With harmonic transition-state theory on RPBE//rev-vdW-DF2, we obtain for Me-amd* + SiH* formation from SiHN(C(CH₃)(NCH₃))(CH₃)* on a (0001)-oriented Ru surface (Me-amd: N,N'-dimethylacetamidinate) a log10(k_1/s⁻¹), forward step, T = 200 °C of 12.8, a log10(k_1/s⁻¹), forward step, T = 300 °C of 13.0, a log10(k_1/s⁻¹), forward step, T = 400 °C of 13.1 and a common logarithm of the rate constant of the back reaction in s⁻¹ per site, at 300 °C and unit coverages of 8.5.
With harmonic transition-state theory on rev-vdW-DF2, we obtain for the reaction cyclo[C(CHCH)CCHCHCHCH]* → cyclo[C(CHCH)CCCHCHCH]* + H* on Mo(321) (remark: this method missed its lab check on barriers) a log10(k_1/s⁻¹), forward step, T = 200 °C of 12.4, a log10(k_1/s⁻¹), forward step, T = 300 °C of 12.6, a log10(k_1/s⁻¹), forward step, T = 400 °C of 12.7 and a common logarithm of the rate constant of the back reaction in s⁻¹ per site, at 300 °C and unit coverages of 3.3.